Computed values

- isolated neutral Sc–Mo diatomic system, lowest electronic state found: scalar-relativistic r2SCAN ΔE from the lowest to the next-lowest electronic configuration found at R = 1.8 Å 0.73 eV, ΔE from the lowest to the next-lowest electronic configuration found at R = 2 Å 0.72 eV
- isolated neutral Si–Re diatomic system, lowest electronic state found: scalar-relativistic r2SCAN ΔE from the lowest to the next-lowest electronic configuration found at R = 0.35 Å 0.42 eV, ΔE from the lowest to the next-lowest electronic configuration found at R = 0.4 Å 0.73 eV, ΔE from the lowest to the next-lowest electronic configuration found at R = 0.7 Å 0.81 eV, ΔE from the lowest to the next-lowest electronic configuration found at R = 0.8 Å 0.80 eV, ΔE from the lowest to the next-lowest electronic configuration found at R = 1.1 Å 0.72 eV, ΔE from the lowest to the next-lowest electronic configuration found at R = 1.2 Å 0.33 eV
- an isolated pair of neutral H and B atoms, lowest electronic state found: scalar-relativistic r2SCAN ΔE from the lowest to the next-lowest electronic configuration found at R = 0.3 Å 0.37 eV, ΔE from the lowest to the next-lowest electronic configuration found at R = 0.35 Å 0.39 eV, ΔE from the lowest to the next-lowest electronic configuration found at R = 0.4 Å 0.36 eV, ΔE from the lowest to the next-lowest electronic configuration found at R = 0.45 Å 0.33 eV, ΔE from the lowest to the next-lowest electronic configuration found at R = 0.5 Å 0.30 eV, ΔE from the lowest to the next-lowest electronic configuration found at R = 0.6 Å 0.26 eV
- isolated neutral Mg–Zr diatomic system, lowest electronic state found: scalar-relativistic r2SCAN ΔE from the lowest to the next-lowest electronic configuration found at R = 0.2 Å 0.66 eV, ΔE from the lowest to the next-lowest electronic configuration found at R = 0.5 Å 0.37 eV, ΔE from the lowest to the next-lowest electronic configuration found at R = 0.6 Å 0.74 eV, ΔE from the lowest to the next-lowest electronic configuration found at R = 0.9 Å 0.76 eV, ΔE from the lowest to the next-lowest electronic configuration found at R = 1 Å 0.42 eV, ΔE from the lowest to the next-lowest electronic configuration found at R = 1.3 Å 0.68 eV
- an isolated pair of neutral Co and Sb atoms, lowest electronic state found: scalar-relativistic r2SCAN ΔE from the lowest to the next-lowest electronic configuration found at R = 0.35 Å 0.08 eV, ΔE from the lowest to the next-lowest electronic configuration found at R = 0.45 Å 0.59 eV, ΔE from the lowest to the next-lowest electronic configuration found at R = 0.7 Å 0.50 eV, ΔE from the lowest to the next-lowest electronic configuration found at R = 0.8 Å 0.32 eV, ΔE from the lowest to the next-lowest electronic configuration found at R = 0.9 Å 0.45 eV, ΔE from the lowest to the next-lowest electronic configuration found at R = 1 Å 0.22 eV
- isolated neutral Ru–Xe diatomic system, lowest electronic state found: scalar-relativistic r2SCAN ΔE from the lowest to the next-lowest electronic configuration found at R = 0.35 Å 0.92 eV, ΔE from the lowest to the next-lowest electronic configuration found at R = 0.4 Å 0.98 eV, ΔE from the lowest to the next-lowest electronic configuration found at R = 0.5 Å 0.68 eV, ΔE from the lowest to the next-lowest electronic configuration found at R = 0.6 Å 0.15 eV, ΔE from the lowest to the next-lowest electronic configuration found at R = 0.7 Å 0.17 eV, ΔE from the lowest to the next-lowest electronic configuration found at R = 1.2 Å 0.34 eV
- an isolated pair of neutral K and La atoms, lowest electronic state found: scalar-relativistic r2SCAN ΔE from the lowest to the next-lowest electronic configuration found at R = 0.25 Å 0.94 eV, ΔE from the lowest to the next-lowest electronic configuration found at R = 0.45 Å 0.79 eV, ΔE from the lowest to the next-lowest electronic configuration found at R = 0.5 Å 0.47 eV, ΔE from the lowest to the next-lowest electronic configuration found at R = 0.6 Å 0.28 eV, ΔE from the lowest to the next-lowest electronic configuration found at R = 1 Å 0.33 eV, ΔE from the lowest to the next-lowest electronic configuration found at R = 1.1 Å 0.04 eV
- an isolated pair of neutral Zr and Bi atoms, lowest electronic state found: scalar-relativistic r2SCAN ΔE from the lowest to the next-lowest electronic configuration found at R = 0.35 Å 0.09 eV, ΔE from the lowest to the next-lowest electronic configuration found at R = 0.4 Å 0.08 eV, ΔE from the lowest to the next-lowest electronic configuration found at R = 0.45 Å 0.73 eV, ΔE from the lowest to the next-lowest electronic configuration found at R = 0.5 Å 0.59 eV, ΔE from the lowest to the next-lowest electronic configuration found at R = 0.6 Å 0.06 eV, ΔE from the lowest to the next-lowest electronic configuration found at R = 0.7 Å 0.82 eV
- isolated neutral Ru–Pt diatomic system, lowest electronic state found: scalar-relativistic r2SCAN ΔE from the lowest to the next-lowest electronic configuration found at R = 1.5 Å 0.64 eV, ΔE from the lowest to the next-lowest electronic configuration found at R = 1.6 Å 0.24 eV, ΔE from the lowest to the next-lowest electronic configuration found at R = 1.8 Å 0.43 eV, ΔE from the lowest to the next-lowest electronic configuration found at R = 2 Å 0.81 eV, ΔE from the lowest to the next-lowest electronic configuration found at R = 2.2 Å 0.61 eV
- isolated neutral W–Tl diatomic system, lowest electronic state found: scalar-relativistic r2SCAN ΔE from the lowest to the next-lowest electronic configuration found at R = 1.1 Å 0.22 eV, ΔE from the lowest to the next-lowest electronic configuration found at R = 1.2 Å 0.20 eV, ΔE from the lowest to the next-lowest electronic configuration found at R = 1.3 Å 0.02 eV, ΔE from the lowest to the next-lowest electronic configuration found at R = 1.4 Å 0.01 eV, ΔE from the lowest to the next-lowest electronic configuration found at R = 1.5 Å 0.43 eV, ΔE from the lowest to the next-lowest electronic configuration found at R = 1.6 Å 0.55 eV
- isolated neutral Mn–Cd diatomic system, lowest electronic state found: scalar-relativistic r2SCAN ΔE from the lowest to the next-lowest electronic configuration found at R = 2.8 Å 0.58 eV, ΔE from the lowest to the next-lowest electronic configuration found at R = 3 Å 0.79 eV
- isolated neutral Co–Lu diatomic system, lowest electronic state found: scalar-relativistic r2SCAN ΔE from the lowest to the next-lowest electronic configuration found at R = 0.3 Å 0.62 eV, ΔE from the lowest to the next-lowest electronic configuration found at R = 0.35 Å 0.76 eV, ΔE from the lowest to the next-lowest electronic configuration found at R = 0.45 Å 0.28 eV, ΔE from the lowest to the next-lowest electronic configuration found at R = 0.5 Å 0.35 eV, ΔE from the lowest to the next-lowest electronic configuration found at R = 0.6 Å 0.15 eV, ΔE from the lowest to the next-lowest electronic configuration found at R = 0.7 Å 0.41 eV
- isolated neutral Y–Ir diatomic system, lowest electronic state found: scalar-relativistic r2SCAN ΔE from the lowest to the next-lowest electronic configuration found at R = 1.4 Å 0.91 eV, ΔE from the lowest to the next-lowest electronic configuration found at R = 1.5 Å 0.92 eV, ΔE from the lowest to the next-lowest electronic configuration found at R = 1.6 Å 0.99 eV
- isolated neutral Se–Se atom pair, lowest electronic state found: scalar-relativistic r2SCAN ΔE from the lowest to the next-lowest electronic configuration found at R = 0.25 Å 0.03 eV, ΔE from the lowest to the next-lowest electronic configuration found at R = 0.5 Å 0.08 eV, ΔE from the lowest to the next-lowest electronic configuration found at R = 0.6 Å 0.66 eV
- isolated neutral Zn–Xe diatomic system, lowest electronic state found: scalar-relativistic r2SCAN ΔE from the lowest to the next-lowest electronic configuration found at R = 0.4 Å 0.50 eV, ΔE from the lowest to the next-lowest electronic configuration found at R = 0.45 Å 0.84 eV, ΔE from the lowest to the next-lowest electronic configuration found at R = 0.5 Å 0.37 eV, ΔE from the lowest to the next-lowest electronic configuration found at R = 0.6 Å 0.24 eV, ΔE from the lowest to the next-lowest electronic configuration found at R = 0.7 Å 0.11 eV, ΔE from the lowest to the next-lowest electronic configuration found at R = 0.8 Å 0.42 eV
- isolated neutral C–Hg diatomic system, lowest electronic state found: scalar-relativistic r2SCAN ΔE from the lowest to the next-lowest electronic configuration found at R = 0.45 Å 0.54 eV, ΔE from the lowest to the next-lowest electronic configuration found at R = 1 Å 0.97 eV, ΔE from the lowest to the next-lowest electronic configuration found at R = 1.1 Å 0.97 eV
- isolated neutral Cr–Ir diatomic system, lowest electronic state found: scalar-relativistic r2SCAN ΔE from the lowest to the next-lowest electronic configuration found at R = 0.9 Å 0.72 eV, ΔE from the lowest to the next-lowest electronic configuration found at R = 1 Å 0.36 eV, ΔE from the lowest to the next-lowest electronic configuration found at R = 1.1 Å 0.11 eV, ΔE from the lowest to the next-lowest electronic configuration found at R = 1.2 Å 0.23 eV, ΔE from the lowest to the next-lowest electronic configuration found at R = 1.3 Å 0.54 eV, ΔE from the lowest to the next-lowest electronic configuration found at R = 1.4 Å 0.81 eV
- an isolated pair of neutral Cl and Sc atoms, lowest electronic state found: scalar-relativistic r2SCAN ΔE from the lowest to the next-lowest electronic configuration found at R = 2 Å 0.17 eV
- isolated neutral B–Ar diatomic system, lowest electronic state found: scalar-relativistic r2SCAN ΔE from the lowest to the next-lowest electronic configuration found at R = 1.4 Å 0.50 eV, ΔE from the lowest to the next-lowest electronic configuration found at R = 1.5 Å 0.60 eV, ΔE from the lowest to the next-lowest electronic configuration found at R = 1.6 Å 0.78 eV, ΔE from the lowest to the next-lowest electronic configuration found at R = 2.4 Å 0.90 eV, ΔE from the lowest to the next-lowest electronic configuration found at R = 2.6 Å 0.56 eV, ΔE from the lowest to the next-lowest electronic configuration found at R = 2.8 Å 0.34 eV
- an isolated pair of neutral Ar and Ru atoms, lowest electronic state found: scalar-relativistic r2SCAN ΔE from the lowest to the next-lowest electronic configuration found at R = 1.8 Å 0.09 eV, ΔE from the lowest to the next-lowest electronic configuration found at R = 2 Å 0.07 eV, ΔE from the lowest to the next-lowest electronic configuration found at R = 2.2 Å 0.11 eV, ΔE from the lowest to the next-lowest electronic configuration found at R = 2.4 Å 0.13 eV, ΔE from the lowest to the next-lowest electronic configuration found at R = 2.6 Å 0.11 eV, ΔE from the lowest to the next-lowest electronic configuration found at R = 2.8 Å 0.09 eV
- isolated neutral Cs–W diatomic system, lowest electronic state found: scalar-relativistic r2SCAN ΔE from the lowest to the next-lowest electronic configuration found at R = 1.5 Å 0.50 eV, ΔE from the lowest to the next-lowest electronic configuration found at R = 1.6 Å 0.21 eV, ΔE from the lowest to the next-lowest electronic configuration found at R = 1.8 Å 0.30 eV, ΔE from the lowest to the next-lowest electronic configuration found at R = 2 Å 0.20 eV, ΔE from the lowest to the next-lowest electronic configuration found at R = 2.2 Å 0.64 eV, ΔE from the lowest to the next-lowest electronic configuration found at R = 2.4 Å 0.76 eV
- isolated neutral K–Zr diatomic system, lowest electronic state found: scalar-relativistic r2SCAN ΔE from the lowest to the next-lowest electronic configuration found at R = 0.7 Å 0.07 eV, ΔE from the lowest to the next-lowest electronic configuration found at R = 0.8 Å 0.27 eV, ΔE from the lowest to the next-lowest electronic configuration found at R = 0.9 Å 0.52 eV, ΔE from the lowest to the next-lowest electronic configuration found at R = 1 Å 0.43 eV, ΔE from the lowest to the next-lowest electronic configuration found at R = 1.1 Å 0.62 eV, ΔE from the lowest to the next-lowest electronic configuration found at R = 1.2 Å 0.02 eV
- isolated neutral P–Cu diatomic system, lowest electronic state found: scalar-relativistic r2SCAN ΔE from the lowest to the next-lowest electronic configuration found at R = 1.1 Å 0.15 eV, ΔE from the lowest to the next-lowest electronic configuration found at R = 1.2 Å 0.57 eV, ΔE from the lowest to the next-lowest electronic configuration found at R = 1.3 Å 0.90 eV
- isolated neutral B–Fe diatomic system, lowest electronic state found: scalar-relativistic r2SCAN ΔE from the lowest to the next-lowest electronic configuration found at R = 0.1 Å 0.94 eV, ΔE from the lowest to the next-lowest electronic configuration found at R = 0.125 Å 0.80 eV, ΔE from the lowest to the next-lowest electronic configuration found at R = 0.15 Å 0.73 eV, ΔE from the lowest to the next-lowest electronic configuration found at R = 0.2 Å 0.72 eV, ΔE from the lowest to the next-lowest electronic configuration found at R = 0.25 Å 0.83 eV, ΔE from the lowest to the next-lowest electronic configuration found at R = 0.3 Å 0.94 eV